Computed values

compound  symmetry  system  theory  remark  result
outward diffusion of N at the Al-terminated θ-CuAl2(001) surface  -  the most weakly bound atom of an adsorbed layer of 5.5 N atoms/nm² (4 per cell), with the others left on the surface, from its most stable site 2.15 to 5 Å deep to that up to 2.15 Å deep  RPBE on rescaled rev-vdW-DF2 geometries  not checked against measurements  zero-point-exclusive overall barrier height 1.00 eV
ordered Hf0.5Zr0.5O2  Pc  vacancy-Ta pair (V_Zr–Ta_Hf), polar orthorhombic phase, Hf and Zr in alternate (001) planes, charge -3, atom: Ta with 7 O at 1.83 to 2.24 Å, part of the defect  HSE06 ΔSCF on r2SCAN geometries  such values missed their lab check, which had only other elements; the frozen core may make Ta's shifts 10 to 20% too large  ΔEB(Ta 4f) relative to Ta_Hf (q = +1) -0.89 eV
4H-carborundum  P63mc  complex formed by vanadium incorporated on the Si sublattice and F incorporated on the C sublattice, 4H polytype, charge 0, spin 1, on the hexagonal site of Si and the quasi-cubic site of C, about Cs symmetry, nucleus: V with 1 F at 1.95 Å and 3 C at 1.99 to 2.01 Å, part of the defect and with the most spin  HSE  not checked against measurements  quadrupole coupling constant e²qQ/h for ⁵¹V -4.99 MHz; η 0.31
P21/c ZrO2 with 6.25% of the cations replaced by Ge and 6.25% by Ti  -  0 GPa, Zr28Ge2Ti2O64 quasirandom supercell, single configuration  HSE06 on r2SCAN+rVV10 geometries  not checked against measurements; the polar phase is strongly distorted  E_HOMO − E_HOMO(polar Pca2_1 phase), anion-aligned 0.11 eV; conduction-band offset relative to the polar Pca21 phase (anion-aligned) -0.03 eV
interstitial H near the interface of SiO2 on 4H-SiC(1-100)  -  1.8 Å into the amorphous SiO2 from interface 2, bonded to 1 O at charge +1, bonded to 1 O at charge -1  TASK  one site in one model; shallow levels aren't counted; involves a charge that breaks a bond of the interface's own; the H stays a proton, with its electrons on the stack's own atoms  thermodynamically stable charge state with EF at the 4H-SiC valence band maximum 1 e; stable charge state for EF at the 4H-SiC conduction band minimum -1 e
aqueous cleavage of the Si-C bond of Si(OH)F2-CH2SiH3 (a cluster model of SiC or SiCO) by OH⁻ with N(CH3)4⁺  -  3 additional explicit water molecules, 1 M preassociated etchant, associative pathway  PBE0-D3(BJ)/SMD//B3LYP-D4  this method missed its lab check; the change with temperature is unreliable  log10 of the per-bond transition state theory rate in s⁻¹ at 80 °C with 1 M preformed etchant complex -4.8
wurtzite GaN  P63mc  Cd on Ga's site next to Mg on Ga's site, charge -1, spin 1/2, about Cs symmetry, nucleus: N with 3 Ga at 1.90 to 1.93 Å and 1 Cd at 2.15 Å, 3.49 Å from the atom with the most spin, mean of 2 alike  HSE  -  net p-electron spin within the atom's projector augmented-wave sphere 0.043 electrons
RuCl4 + HCOOH → Ru(HCOO)Cl3 + HCl (gas-phase protonolysis)  -  -  ωB97M-V//ωB97X-D3(BJ)  this method missed its lab check on activation energies; a ground state's spin is unsure  transition-state enthalpy relative to the separated reactants at 298 K for the triplet pathway 20.6 kJ mol⁻¹
initially uncovered monoclinic-phase WO3 (001) facet following adsorption of 0.9 HBr per square nanometre  -  cell area 1.08 nm²  HSE06//r2SCAN+rVV10  -  vacuum potential energy step change from the unmodified surface, relative to the deep-slab potential 0.21 eV
a-In–Ga–Zn–O with cation ratio In:Ga:Zn = 1:2:1  -  O atom (bonded to 2 Ga and 2 Zn; 3.15 Å from the defect) at an O vacancy holding one H (charge -1; as H on metal; the missing O was bonded to 1 In, 1 Ga and 1 Zn; nearest metals Ga at 1.6 Å, Zn at 1.7 Å, In at 2.5 Å, Zn at 3.2 Å and Ga at 3.2 Å)  r²SCAN  such values missed their lab check; a learned potential made the glass; metals trap two of the electrons, and in HSE06 such forms are almost never as stable as charge +1  nuclear quadrupole coupling constant C_Q of ¹⁷O 2.92 MHz; quadrupole asymmetry parameter η 0.62
A-lanthanum sesquioxide  -  Sn incorporated on the La sublattice, charge 0, spin 1/2, about C3v symmetry, nucleus: La with 7 O at 2.35 to 2.71 Å, 3.63 Å from the atom with the most spin, mean of 3 alike  DD-PBE0 on HSE06 geometries  this charge is never the stable one; the isotropic part lacks core polarization  ¹³⁹La isotropic hyperfine coupling constant 10.2 MHz; anisotropic ¹³⁹La hyperfine coupling constant b (A∥ = a + 2b) 0.60 MHz
Si2H6* → SiH3SiH2* + H* step on CoSi2(111) with Si termination and 3.4 EtCp per nm² preadsorbed  -  A = 1.49 nm²  RPBE//rev-vdW-DF2  the layer has a lower arrangement that the search missed; the barrier may be too high, as the path starts above the reactants' lowest state; a lower path may have been missed; the reactant is unbound in this method, so this means little  activation energy (Ea) relative to the adsorbed reactant state 2.98 eV
a-In–Ga–Zn–O with cation ratio In:Ga:Zn = 3:2:1  -  O atom (bonded to 2 In and 1 Ga; 3.16 Å from the defect) at an O vacancy (charge +2; the missing O was bonded to 1 In and 2 Ga; nearest metals Ga at 1.7 Å, In at 2.4 Å, Ga at 2.9 Å, Ga at 3.0 Å and In at 3.4 Å)  LAK on r2SCAN geometries  such values missed their lab check; a learned potential made the glass; includes a lasting rearrangement of the glass  nuclear quadrupole coupling constant C_Q of ¹⁷O 4.31 MHz
gaseous BMe2(NHMe2)  -  name: (dimethylamine)dimethylboron  ωB97M-V//ωB97X-D3(BJ)  not checked against measurements  adiabatic ionisation energy 4.12 eV
hydroxylated monoclinic HfO2(-111), with 2.3 terminal OH and 2.3 bridging OH per nm²  -  band of the Hf-O stretch of O bonded to Hf and Mo (mixed with the antisymmetric Hf-O stretch of O bonded to three Hf and Mo; the higher in wavenumber of 2 such; 2 modes per cell) at the reacting site after the step O-H* + O-MoO2Cl* → (O)2MoO2* + HCl (earlier: MoO2Cl2 binds at O-H and loses Cl as HCl), 1.3 nm² cell  GGA-PBEsol  other bonds also changed, which the equation doesn't show; the product may have lower forms  mean length of the bonds involved in the stretch 2.089 Å
3-atom Nb cluster adsorbed on Si(111) whose top Si atoms each carry one CH3  -  best structure from the search, no reaction with the substrate  GGA-PBEsol  the same calculation in r2SCAN+rVV10 missed its lab check; an atom lies within the surface; includes the cost of raising sunken adatoms to the surface; rests on an intact structure that is metastable against reacting with the surface  island binding energy per atom with respect to well-separated adatoms (> 0 if bound) -0.49 eV; E_detach (one atom to an isolated adatom) 1.13 eV
bare (0001) face of beta-Si3N4  -  surface N atom (bonded to 2 Si, and to W of the adsorbate; 0.2 Å below the adsorbate-free surface's top heavy atom) beside the adsorbed product of the step WF5* → WF4* + F* (earlier: WF6 dissociates at its bond to F), θ = 0.67 nm⁻²  r2SCAN+rVV10  the surface is metastable, as it has a lower form; the product may have lower forms  shortest N–Si bond length 1.83 Å; N-Si bond length (max) 1.94 Å; nitrogen–tungsten bond distance to the adsorbate 1.93 Å
the reaction Rh(acac)3* → Rh(acac)2* + acac* on Rh(211) precovered with 1.1 acac per nm²  -  1.78 nm² cell, acac: acetylacetonate  harmonic transition-state theory on rev-vdW-DF2  this method missed its lab check on clean surfaces' barriers; DFT didn't follow the whole path; may be too fast, as any rise to the separated fragments isn't counted  decadic logarithm of the forward rate coefficient in s⁻¹ at 200 °C -0.7; decadic logarithm of the forward rate coefficient in s⁻¹ at 300 °C 1.8; decadic logarithm of the forward rate coefficient in s⁻¹ at 400 °C 3.6
amorphous Al2O3 on monolayer MoS2  -  Mo atom (bonded to 5 S at 2.37 to 2.39 Å; 2.4 Å from the defect's centre; 2.9 Å into the monolayer MoS2 from the other interface) at an S vacancy (charge -2; spin moment 2 μB; 1.6 Å into the monolayer MoS2 from the interface) in a stack  PBEsol ΔSCF on HSE06+D3(BJ) geometries  atoms' shifts narrowly missed their lab check; one small model of the interface; the mean of any spin-split line  Mo 3d core-level binding-energy shift relative to the mean line inside the defect-free monolayer MoS2 -1.52 eV
gas-phase reaction Hf(CH3O)3Cp + SiH(OSiH3)3 → Hf(Si(OSiH3)3)(CH3O)3 + CpH  -  second reactant: a molecular model of a hydride; surface modeled: silica  transition-state theory with Eckart tunneling on ωB97M-V//ωB97X-D3(BJ)  not checked against measurements; another of the model's groups binds in the highest saddle, which may lie too low  log10 k_HPL at 100 °C (k in cm³/molecule/s) -50.1; log10 k_HPL at 200 °C (k in cm³/molecule/s) -43.1; log10 k_HPL at 300 °C (k in cm³/molecule/s) -38.4; log10 k_HPL at 400 °C (k in cm³/molecule/s) -35.1
c-diindium trioxide  -  vacancy-Mo pair (V_In–Mo_In), In sites with 6 O ligands, mean bond length 2.19 Å, and 6 O ligands, mean bond length 2.19 Å, net spin moment 0 μB when the charge is +2 and 1 μB when it is +1, metastable geometry at charge +1  HSE  one charge is never the lowest (negative U)  trap level Et − Ev (+2/+1) 2.03 eV; trap depth Ec − Et (+2/+1) 0.57 eV
stepped Au(100) surface with a single Fe adatom at a close-packed step  -  -  GGA-PBEsol  -  energy at the lower step edge relative to the terrace -0.161 eV
hydroxylated α-Al2O3(0001), with 15.3 bridging OH per nm²  -  surface O atom (bonded to H and 2 Al, and to W of the adsorbate; donating 2 H bonds to O; level with the adsorbate-free surface's top heavy atom) beside the adsorbed product of the step O-H* + O-WF5* → (O)2WF4* + HF (earlier: WF6 binds at O-H and loses F as HF), coverage 0.73 per nm²  HSE06 ΔSCF on r2SCAN+rVV10 geometries  its lab check passed, but had no case like this; the product may have lower forms  O 1s binding energy (referenced to the vacuum level of the adsorbate-free surface, calibrated to one measured line) 536.11 eV; EB(O 1s) − EB(substrate O 1s) 1.96 eV
Mo-site Ni at the commensurate tetragonal MoSi2(110)/TiN(111) heterointerface, Ti-terminated on the TiN side  -  1 solute per 0.71 nm², 4:9 surface unit cell match, twist angle 0.1°, TiN strain 0.9% and 0.6%  GGA-PBEsol  the same calculation in r2SCAN missed its lab check; an idealized interface, with no sites tried inside the TiN; the conductor would break within itself first  change in Griffith work of interfacial separation per solute atom (Rice-Wang, negative if embrittling), solute on the MoSi2 fracture surface -0.59 eV